Calculated properties

* AcLaS4 (Cm): PET-OMat-S (machine-learned potential) ΔE_f -1.85 eV per atom
* RhSnTe (P21/c), (001) surface, 12.0 Å film: r2SCAN+rVV10 WF 4.58 eV
* Mn₂Pt₅Zn, (100) slab, t_film ≈ 8 Å, surface ∥ parent {110}_cubic: HSE06 hybrid DFT density of states within about 0.2 eV of the Fermi energy 0.359 states/eV per atom, spin polarization near E_F -22.83 %, max. atomic spin moment m_s 4.435 μ_B
* In₃Ga₃Al₂As₈ (Cm), Si-for-Al substitution (site 1 of 2), 1 out of 6: r2SCAN meta-GGA (remark: doubtful: it includes the strain energy of another functional's geometry) ΔE_sub 2.05 eV